crystal & space group & functional & calculated E$_{g}$ [eV] \\
\hline
ZrSnPtS6 & P3m1 & MVS & 1.17 \\